| crystal | space group | theory | result |
|---|---|---|---|
| cubic CaYMg2 | Fm-3m | DFT-r2SCAN | interband contribution to ε_2 at 3 eV 6.5; interband contribution to ε_2 at 5 eV 3.3 |
| tetragonal PdCu3Au4 | P4/mmm | DFT-r2SCAN | interband contribution to ε_2 at 0.5 eV 73; interband contribution to ε_2 at 0.75 eV 26; interband contribution to ε_2 at 1 eV 15; interband contribution to ε_2 at 1.25 eV 14; interband contribution to ε_2 at 1.5 eV 11; interband contribution to ε_2 at 2 eV 10 |
| La3Ge2Si2 | C2/m | DFT-r2SCAN | interband contribution to ε_2 at 0.5 eV 33; interband contribution to ε_2 at 0.75 eV 28; interband contribution to ε_2 at 1 eV 26; interband contribution to ε_2 at 1.25 eV 26; interband contribution to ε_2 at 1.5 eV 22; interband contribution to ε_2 at 2 eV 19 |
| La4CeN5 | I4 | DFT-r2SCAN | interband contribution to ε_2 at 3 eV 5.3; interband contribution to ε_2 at 5 eV 4.2 |
| tetragonal MoRh5Ga4 | P4/mmm | DFT-r2SCAN | interband contribution to ε_2 at 0.5 eV 52; interband contribution to ε_2 at 0.75 eV 37; interband contribution to ε_2 at 1 eV 32; interband contribution to ε_2 at 1.25 eV 31; interband contribution to ε_2 at 1.5 eV 27; interband contribution to ε_2 at 2 eV 21 |
| orthorhombic BaSrInGa | Amm2 | DFT-r2SCAN | interband contribution to ε_2 at 3 eV 6.8; interband contribution to ε_2 at 5 eV 4.5 |
| monoclinic CaAu2In2 | P21/m | DFT-r2SCAN | interband contribution to ε_2 at 3 eV 9.4; interband contribution to ε_2 at 5 eV 4.0 |
| hexagonal Zr2Ir3Al | P63/mmc | DFT-r2SCAN | interband contribution to ε_2 at 0.5 eV 76; interband contribution to ε_2 at 0.75 eV 44; interband contribution to ε_2 at 1 eV 32; interband contribution to ε_2 at 1.25 eV 42; interband contribution to ε_2 at 1.5 eV 36; interband contribution to ε_2 at 2 eV 21 |
| monoclinic Ca3Zn2Ge2 | C2/m | DFT-r2SCAN | interband contribution to ε_2 at 3 eV 9.4; interband contribution to ε_2 at 5 eV 5.3 |
| FePdPtAu | P4mm | DFT-r2SCAN | interband contribution to ε_2 at 0.5 eV 52; interband contribution to ε_2 at 0.75 eV 40; interband contribution to ε_2 at 1 eV 30; interband contribution to ε_2 at 1.25 eV 28; interband contribution to ε_2 at 1.5 eV 27; interband contribution to ε_2 at 2 eV 24 |
| Ca2Pt | Fm-3m | DFT-r2SCAN | interband contribution to ε_2 at 3 eV 3.0; interband contribution to ε_2 at 5 eV 3.0 |
| tetragonal SnBiSb2 | P4/mmm | r2SCAN+rVV10 | interband contribution to ε_2 at 3 eV 2.9; interband contribution to ε_2 at 5 eV 0.86 |
| tetragonal Sc6MgIn | P4/mmm | DFT-r2SCAN | interband contribution to ε_2 at 3 eV 9.7; interband contribution to ε_2 at 5 eV 6.1 |
| orthorhombic ScMg2Ir | Cmcm | DFT-r2SCAN | interband contribution to ε_2 at 0.5 eV 46; interband contribution to ε_2 at 0.75 eV 41; interband contribution to ε_2 at 1 eV 24; interband contribution to ε_2 at 1.25 eV 21; interband contribution to ε_2 at 1.5 eV 17; interband contribution to ε_2 at 2 eV 13 |
| orthorhombic NbRuPd | Cmcm | DFT-r2SCAN | interband contribution to ε_2 at 3 eV 30; interband contribution to ε_2 at 5 eV 11 |
| hexagonal Ca3AuIn3Sn2 | P-62m | DFT-r2SCAN | interband contribution to ε_2 at 0.5 eV 9.5; interband contribution to ε_2 at 0.75 eV 11; interband contribution to ε_2 at 1 eV 33; interband contribution to ε_2 at 1.25 eV 53; interband contribution to ε_2 at 1.5 eV 32; interband contribution to ε_2 at 2 eV 31 |